Q: What does r2SCAN give for Si<sub>2</sub>Ge<sub>3</sub> in R3m (at p = 3 GPa)?
A: The volume is 20.9 Å³/atom.

Q: What does PBEsol give for WRb<sub>2</sub>ClI<sub>2</sub>Br<sub>3</sub> in Fmm2 (uniaxial strain ε = +0.5% along [100])?
A: The theoretical band gap is 0.00 eV.

Q: What does SG4 give for HfZr2S2Te4 in Cm (-1.2% biaxial strain in the (001) plane)?
A: The density of states within about 0.2 eV of the Fermi level is 0.254 states/eV per atom.

Task: estimate the OFR2 result for Au<sub>2</sub>PtAl<sub>3</sub> in P4/mmm (remark: doubtful: it includes the strain energy of another functional's geometry).
Answer: energy of formation -0.47 eV/atom

Task: estimate the HSE06 result for CaBa<sub>4</sub>Te<sub>5</sub> in R-3m ((0001)-plane biaxial strain: +1.5%).
Answer: theoretical band gap 2.20 eV

Q: What does PBEsol give for Ga<sub>2</sub>AlIn<sub>3</sub>P<sub>3</sub>Sb<sub>3</sub> in P31m?
A: The lowest optical phonon at the zone centre (negative if imaginary) is 44.72 cm⁻¹.

Q: What does PBEsol give for GdYSb2 in R-3m (on the lattice of GdYAs2)?
A: The net moment is 1.74 μB/atom.

Q: What does TASK give for Ru<sub>3</sub>Mo<sub>2</sub>Co in P-6m2?
A: The net moment is 0.39 μB/atom.